Task: estimate the r2SCAN meta-GGA result for monoclinic YbBiO₂I (P2₁/m).
Answer: enthalpy of formation -1.95 eV/atom

Q: What does r²SCAN+U+rVV10 give for monoclinic CsTlMnCl₄ (P2₁/m)?
A: The cell volume per atom is 30.6 Å³ per atom.

Task: estimate the r2SCAN meta-GGA result for tetragonal Hf₂Pd₃Au (P4mm).
Answer: Hf-5d N(EF) per eV per Hf atom 0.41, Pd-4d N(EF) per eV per Pd atom 0.078 and Au-5d N(EF) per eV per Au atom 0.029

Task: estimate the r²SCAN+rVV10 result for Tl2HgAuCl6 (C2/m).
Answer: spacing between the uppermost valence band and the next one of like spin 1.01 eV